r2SCAN+rVV10 gives the etch step (*O)SiF3 + HF(g) + iPrOH(g) → *OH + CH3(CH(CH3)(OH))(g) + SiF4(g) (HF breaking the last Si-O back bond, with iPrOH as the proton's relay; once the site has reacted with 2 HF) on a-SiO₂ surface with OH coverage of 4.1 nm⁻² (at the Si that starts bonded to F at 1.56, F at 1.57, F at 1.57 and O at 1.60 Å, whose 1.60 Å bond breaks, 1.45 nm² cell) (remark: one patch of a glass that a learned potential made; one site of one small amorphous model; the surface is metastable, as it has a lower form) a zero-point contribution to the pre-reaction co-adsorption energy of the two molecules of 0.13 eV and a zero-point energy correction to the reaction energy from separated reactants to separated products of 0.07 eV.